First-principles data

Compound & Symmetry & System & Theory & Remark & Result \\
\hline
α-Ge & - & phosphorus–vacancy pair, at the measured lattice, charge -1, atom: Ge with 1 P at 2.38 Å and 3 Ge at 2.45 to 2.48 Å, 2.4 Å from the defect & PBEsol ΔSCF on r2SCAN geometries & such values missed their lab check; the ground state's spin is unsure; one k-point can split like atoms by about 0.3 eV & Ge 2p core-level shift relative to the perfect crystal -0.02 eV \\
nitrogen substituting for oxygen in amorphous indium gallium zinc oxide (In:Ga:Zn = 2:3:1) & - & at an O site originally bonded to Ga at 1.94 Å, Ga at 2.06 Å, In at 2.23 Å, In at 2.37 Å & r2SCAN & a learned potential made the glass; not checked against measurements, and a related check on crystals missed; one site in one model & reaction energy ΔE for V_O (charge 0) + ½N$_2$ → filled site (charge -1) with E$_F$ at the conduction band minimum (negative if favourable) -0.47 eV; reaction energy ΔE for V_O (charge +2) + ½N$_2$ → filled site (charge -1) with E$_F$ at the conduction band minimum (negative if favourable) -0.02 eV \\
gaseous SiH2ClI & - & name: chloroiodosilane & ωB97M-V//ωB97X-D3(BJ) & - & change in cation energy upon geometry optimization from the neutral structure -0.28 eV \\
isolated neutral Ru–Tl atom pair & - & lowest electronic state found, classical scattering by the repulsive part of the potential, Ru striking Tl at rest, by laboratory energy & scalar-relativistic r2SCAN & not checked against measurements & elastic stopping cross section at 149 eV 371 eV Å²; elastic stopping cross section at 448 eV 720 eV Å²; elastic stopping cross section at 1495 eV 1390 eV Å²; elastic stopping cross section at 4484 eV 2340 eV Å² \\
RuAl & Pm-3m & randomly placed F atoms on Ru sites, 2.8 per 100 lattice sites, or 6% of the Ru sites, atoms at rest, averaged over directions & r2SCAN + Kubo-Greenwood on PBEsol geometries & not checked against measurements; many defects may have changed form on relaxing & electrical resistivity in the T → 0 limit 32.5 μΩ·cm; specific residual resistivity of the defects ρ$_0$/c 11 μΩ cm per % of sites \\
brookite (TiO$_2$)_16 cell with 1 O missing and 1 Sr occupying Ti positions & - & lowest arrangement found, stress-free, space group P1 & HSE06 on r2SCAN+rVV10 geometries & not checked against measurements; the brookite cell is partly reconstructed; the brookite cell's phonons weren't tested & calculated band-gap energy 4.11 eV \\
ALD surface step NH$_3$* + Br* → NH$_2$* + HBr* on the Al-terminated γ-TiAl(110) slab & - & - & harmonic transition-state theory on optB88-vdW//rev-vdW-DF2 & the same calculation in rev-vdW-DF2 missed its lab check on barriers & log10 of the backward rate constant in site⁻¹ s⁻¹ at 300 °C and unit coverages 8.3 \\
C$_6$H$_6$ adsorbed on the (110) facet of Mo$_5$Si$_3$ with Si as the terminating layer & - & - & r2SCAN+rVV10//rev-vdW-DF2 & the same calculation in rev-vdW-DF2 missed its lab check & adsorption energy (negative values indicate binding) -0.62 eV; formation energy ΔE$_f$ with respect to gaseous CH$_4$ and H$_2$ 6.65 eV \\
beta-Ga$_2$O$_3$ & - & nitrogen incorporated on the oxygen sublattice, charge 0, spin 1/2, on the O site with 3 Ga at a mean 1.87 Å, about Cs symmetry, nucleus: Ga with 4 O at 1.83 to 1.86 Å, 3.39 Å from the atom with the most spin, mean of 2 alike & HSE06 & the isotropic part lacks core polarization & gallium-69 contact hyperfine constant -6.23 MHz; Ga-69 dipolar hyperfine constant A$_{dip}$ (A∥ = A$_{iso}$ + 2A_dip) 0.39 MHz \\
gas-phase reaction V(NEtMe)4 → V(NHMe)(NEtMe)3 + C2H4 & - & - & transition-state theory on ωB97M-V//PBE0-D3(BJ) & not checked against measurements & lg(k∞/s⁻¹) at T = 200 °C -17.3; lg(k∞/s⁻¹) at T = 300 °C -12.0; lg(k∞/s⁻¹) at T = 400 °C -8.2 \\
Mo–O bond scission in MoO(N(CH$_3$)$_2$)* to form Mo(N(CH$_3$)$_2$)* and O* on Mo(111) & - & - & rev-vdW-DF2 & this method missed its lab check & energy barrier for the surface reaction from the adsorbed initial state 0.91 eV \\
α-cristobalite SiO2(101) with 4.9 single silanols per nm² & - & band of the bend of OH bonded to Si (one mode per cell) at the reacting site before the step Hf-O-H* + SiCl4 → Hf-O-SiCl3* + HCl (earlier: HfCl4 binds at O-H and loses Cl as HCl, then H2O replaces the grafted group's Cl with OH, releasing HCl (three times)), 1.6 nm² cell & r2SCAN+rVV10 & such values missed their lab check in r2SCAN+rVV10 & harmonic normal-mode frequency 1087 cm⁻¹; harmonic frequency with H replaced by D 808 cm⁻¹ \\
a free-standing (110) film of 8 cation layers cut from polar orthorhombic (Pca21) ZrO2 & - & polar axis c, 1×2 cell, bare & r2SCAN+rVV10 & not checked against measurements & average Bader charge per cation in cation layer 1 from each surface, both sides averaged 2.59 e; average Bader charge per cation in cation layer 2 from each surface, both sides averaged 2.67 e; average Bader charge per cation in cation layer 3 from each surface, both sides averaged 2.68 e; average Bader charge per cation in cation layer 4 from each surface, both sides averaged 2.68 e \\
the aqueous cleavage of the Si-O bond of SiH-O at a corner of the cage Si4O6, whose other corners bear H (a cluster model of hydrogen silsesquioxane) by HF & - & 3 further explicit waters, etchant at 1 mol/L, associative path & LC-ωPBE-D3(BJ)/SMD//B3LYP-D4 & this method missed its lab check & reactant-complex free energy at 25 °C, referenced to the free reactants 32.8 kJ/mol; Gibbs free energy difference ΔG at 25 °C of transition state 1 (Si-F formation accompanied by H transfer) with respect to the sum of the isolated reactants 39.9 kJ/mol; G$_{rel}$ of the intermediate (adduct, 25 °C, separated reactants as reference) 26.5 kJ/mol; ΔG of the product complex vs. separated reactants (25 °C) -48.3 kJ/mol \\
gas-phase reaction GaCl3(PMe3) → GaCl3 + PMe3 & - & - & a collision-limit estimate on ωB97M-V//PBE0-D3(BJ) & not checked against measurements & log10 of an upper bound on the high-pressure rate constant in s⁻¹ at 200 °C 2.2; log10 of an upper bound on the high-pressure rate constant in s⁻¹ at 300 °C 5.0; log10 of an upper bound on the high-pressure rate constant in s⁻¹ at 400 °C 7.0 \\
wurtzite GaN with Sc on 33.3% of the cation sites & - & (0001) film at -2% biaxial strain, one quasi-random Ga32Sc16N48 cell & r2SCAN+rVV10 & - & theoretical density 5.228 g/cm^3; effective polar optical phonon frequency in the plane normal to c 558 cm⁻¹; effective polar phonon frequency along c 505 cm⁻¹ \\
a-Al$_2$O$_3$ (7.2 OH/nm²) & - & reaction O-H* + MoCl5 → O-MoCl4* + HCl at a full inhibitor layer of hexanethiol (bound by HexSH + OH* → C6H13S* + H2O; 4.5 per nm²), 1.11 nm² cell & optB88-vdW//r2SCAN+rVV10 & not checked against measurements; one patch of a glass that a learned potential made; the slab has a lower form & E(separated products) − E(separated reactants) 0.34 eV \\
non-crystalline Ga-Zn oxide of metal composition Ga:Zn = 1:2 & - & O atom (bonded to 2 Ga and 1 Zn; 2.92 Å from the defect) at an O vacancy holding two H (charge 0; as two H on metals; the missing O was bonded to 2 Ga and 1 Zn; nearest metals Ga at 1.8 Å, Zn at 2.0 Å, Zn at 2.5 Å, Zn at 2.6 Å and Zn at 3.5 Å) & LAK on r2SCAN geometries & such values missed their lab check; a learned potential made the glass; includes a lasting rearrangement of the glass & ¹⁷O quadrupole coupling C_Q (eQV_zz/h) 4.93 MHz \\
gas-phase reaction MgCp(NCO) → MgCp + NCO & - & - & a collision-limit estimate on PBE0-D3(BJ) & not checked against measurements & log10 of an upper bound on the high-pressure rate constant in s⁻¹ at 200 °C -32.4; log10 of an upper bound on the high-pressure rate constant in s⁻¹ at 300 °C -23.6; log10 of an upper bound on the high-pressure rate constant in s⁻¹ at 400 °C -17.3 \\
an isolated pair of neutral Ar and Xe atoms & - & lowest electronic state found, spin-unrestricted & scalar-relativistic r2SCAN & - & ⟨S²⟩ value at R = 0.25 Å 2.01; ⟨S²⟩ value at R = 0.3 Å 2.68; ⟨S²⟩ value at R = 0.35 Å 0.00; ⟨S²⟩ value at R = 0.4 Å 0.00; ⟨S²⟩ value at R = 0.45 Å 0.00; ⟨S²⟩ value at R = 0.5 Å 2.01 \\
BN* + * → B* + N* on Rh(111), with * a surface site & - & - & RPBE//rev-vdW-DF2 & not checked against measurements & reaction energy for separately adsorbed reactants and products -0.18 eV \\
polar orthorhombic (Pca21) ZrO2 with Al on 3.12% of the cation sites and F on 1.56% of the anion sites & - & stress-free, one quasi-random Zr31AlO63F cell, lowest unconstrained path found for polarization reversal in 32 formula units & LDA & not checked against measurements & activation barrier for ferroelectric switching 28.2 meV per formula unit \\
H atom transfer from adsorbed Ti(C$_2$H$_5$)F$_3$ to the Al-terminated Al$_3$Ti(110) surface, leaving Ti(C$_2$H$_4$)F$_3$* & - & - & harmonic transition-state theory on optB88-vdW//rev-vdW-DF2 & the same calculation in rev-vdW-DF2 missed its lab check on barriers; the barrier may be too low, as DFT didn't follow the whole path & log10 of the forward rate constant in s⁻¹ at 200 °C 6.0; log10 of the forward rate constant in s⁻¹ at 300 °C 7.2; log10 of the forward rate constant in s⁻¹ at 400 °C 8.1; log10 of the backward rate constant in site⁻¹ s⁻¹ at 300 °C and unit coverages 10.5 \\
clean W(110) & - & reaction C6H6N* + H2O → aniline + OH* at a full inhibitor layer of aniline (bound by aniline → C6H6N* + ½ H2; 2.0 per nm²), 1.48 nm² cell, gas at 10 Pa & transition-state theory on rev-vdW-DF2//r2SCAN+rVV10 & r2SCAN+rVV10 missed its lab check on layers' densities and losses; a higher saddle may lie on the way; the saddle covers only part of the step; the top comes before the co-reactant splits & log k$_b$ (base 10, backward reaction, s⁻¹) at 250 °C 7.8; log10 of the probability of reaction per gas-surface collision at 250 °C -12.4 \\